Calculated properties

Formula & Symmetry & Functional & Result \\
\hline
Nb₄CN₃ & Pm-3m & PBE & density 8.107 g cm⁻³; mean nearest-neighbour (NN) spacing 2.217 Å; a 4.434 Å; Nb-site bond length averaged over the 6 nearest neighbours 2.217 Å \\
MnCo3 & Pm-3m & PBEsol & density 9.488 g cm⁻³; mean nearest-neighbour (NN) spacing 2.429 Å; a 3.436 Å; Mn-site bond length averaged over the 12 nearest neighbours 2.429 Å \\